DFT results

G0W0@r2SCAN, with spin-orbit coupling where it matters, at 300 K gives Bi2O3 in P-421c (start: r²SCAN, carriers: electrons) a density-of-states mass of the electrons by G0W0 of 0.36 mₑ.

G0W0@r2SCAN, with spin-orbit coupling where it matters, at 300 K predicts that Sr4Sm4Ga3AlO16 in P-1 (start: r²SCAN, carriers: both) (remark: without spin-orbit coupling) has a density-of-states mass of the electrons by G0W0 of 0.64 mₑ and a density-of-states mass of the holes by G0W0 of 4.43 mₑ.

G0W0@r2SCAN, with spin-orbit coupling where it matters, at 300 K predicts that ScGeTe3 in R-3 (start: r²SCAN, carriers: electrons) has a density-of-states mass of the electrons by G0W0 of 2.98 mₑ.